DFT results

The (100) surface of Ta4MoC4 (space group I4/m) (6.9 Å film) was studied in PBEsol, where its surface energy equals 3.0 J m-2. The (110) facet of BSi₂As (space group I4̄2d) (7.2 Å film) was studied in PET-MAD-S 1.6 (machine-learned potential), where its surface energy equals 1.6 J m-2. The (001) facet of Mg₅Pt₆In (space group Immm) (6.3 Å film) was studied in optPBE-vdW, where its surface energy equals 1.5 J m-2. Within r2SCAN, the (110) facet of Ir₃CuAl₄ (space group P4/mmm) (8.4 Å film) is found to have a surface energy of 1.9 J m-2. Within MS-B86bl, the (010) facet of Mo₃CoNi₂Si₃ (space group Imm2) (4.0 Å film) (remark: doubtful: it includes the strain energy of another functional's geometry) is found to have a surface energy of 2.0 J m-2. Within PBEsol, the (100) facet of HgSn₃SbAs (space group P2₁/m) (8.7 Å film) is found to have a surface energy of 0.4 J m-2. The (10-10) surface of Ca3Ag3As2Sb (space group P-62m) (18.7 Å film) was studied in PBEsol+D3(BJ) (remark: doubtful: it includes the strain energy of another functional's geometry), where its surface energy equals 1.4 J m-2. Within r²SCAN+SOC, the (010) surface of ScTa2Ru (space group Immm) (9.0 Å film) (remark: doubtful: it includes the strain energy of another functional's geometry) is found to have a surface energy of 2.2 J m-2. Within r²SCAN+D3(BJ), the (100) surface of In2GaAs3 (space group Cmc21) (8.2 Å film) is found to have a surface energy of 0.6 J m-2. The (001) facet of Ag₄Zn₂Ga₅ (space group C2/m) (12.6 Å film) was studied in r2SCAN, where its surface energy equals 0.9 J m-2. Within MACE-MPA-0 (machine-learned potential), the (001) facet of BaAgI₃ (space group C2/m) (5.1 Å film) is found to have a surface energy of 0.1 J m-2. Within optB88-vdW, the (001) facet of TaVB₃ (space group Cmcm) (9.1 Å film) (remark: doubtful: it includes the strain energy of another functional's geometry) is found to have a surface energy of 3.3 J m-2. The (100) surface of BaZnAl3 (space group I-4m2) (6.7 Å film) was studied in r²SCAN+SOC (remark: doubtful: it includes the strain energy of another functional's geometry), where its surface energy equals 0.9 J m-2. Within r²SCAN+SOC, the (010) facet of Ir₂S₃ (space group Pbcn) (12.0 Å film) (remark: doubtful: it includes the strain energy of another functional's geometry) is found to have a surface energy of 1.4 J m-2. Within SevenNet-0 (machine-learned potential), the (001) facet of IrAg₂Zn₈ (space group Immm) (17.0 Å film) is found to have a surface energy of 0.8 J m-2. Within HISS, the (110) facet of CrTaC₂ (space group P4/mmm) (10.8 Å film) (remark: doubtful: it includes the strain energy of another functional's geometry) is found to have a surface energy of 2.2 J m-2. Within r2SCAN, the (010) facet of Sc₂S₃ (space group C2/c) (16.3 Å film) is found to have a surface energy of 0.5 J m-2. Within r2SCAN, the (001) facet of Ti₂Mo (space group I4/mmm) (9.4 Å film) is found to have a surface energy of 1.5 J m-2. The (100) surface of NiIn2 (space group Fddd) (7.9 Å film) was studied in PET-OMat-S (machine-learned potential), where its surface energy equals 0.7 J m-2. Within r2SCAN, the (010) surface of Ta3MoAs3P (space group Cm) (6.7 Å film) is found to have a surface energy of 2.3 J m-2. Within HSE06, the (100) facet of VIr₅ (space group Cmmm) (5.7 Å film) (remark: doubtful: it includes the strain energy of another functional's geometry) is found to have a surface energy of 3.6 J m-2. The (001) facet of BaPdSn (space group P2₁3) (3.5 Å film) was studied in SevenNet-0 (machine-learned potential), where its surface energy equals 0.6 J m-2. Within PBEsol, the (001) facet of VIr₂ (space group I4₁/amd) (11.5 Å film) is found to have a surface energy of 3.6 J m-2. The (110) facet of MnRuNiAl (space group F4̄3m) (8.2 Å film) was studied in PBEsol, where its surface energy equals 2.3 J m-2.